Computed values

Si3Ge5 in Pm
functional: HSE06 hybrid DFT
calculated energy gap: 0.86 eV

Ru5Co in P-6m2
functional: SevenNet-0 (machine-learned potential)
enthalpy of formation: 0.09 eV per atom

Sr2ZrPbO6 in P4/mmm
functional: DFT (PBE)
lowest q = 0 optical phonon frequency ν_opt (minus sign if imaginary): -172.1 1/cm
average electronic part of the relative permittivity: 4.977
n∞ (orientational average): 2.231

Zn4S2SeTe in Pmm2, (010)-plane biaxial strain: -3%
functional: HSE06@PBE
calculated lowest direct bandgap: 2.002 eV

Nb3MoN4 in Pm-3m
functional: MACE-MPA-0 (machine-learned potential)
enthalpy of formation: -0.71 eV per atom

PdTaNbSe6, sheet
functional: r2SCAN meta-GGA
remark: doubtful: it includes the strain energy of another functional's geometry
enthalpy of formation: -0.75 eV per atom

Mg4CuO5 in I4/mmm, +1% biaxial strain in the (001) plane
functional: DFT (PBEsol)
out-of-plane strain ε⊥ for the (001) orientation: -0.751 %

Y2Al3B3N8 in Pm, cell parameters taken from In2Al3B3N8
functional: r2SCANh
calculated energy gap: 2.44 eV

TlMn3Fe4O12 in C2/m
functional: PBE+U
magnetization M: 0.20 μB/atom

Cd2SSe in P3m1, (0001)-plane biaxial strain: -4.5%
functional: LAK
calculated lowest direct bandgap: 1.418 eV

InB3N3P in Pmm2
functional: r2SCAN+D3(BJ)
remark: doubtful
hole effective mass (harmonic mean over directions): 0.560 m0

trigonal Se in P3221
functional: LAK
remark: doubtful: it includes the strain energy of another functional's geometry
energy relative to the P3121 phase: -0.16 meV/atom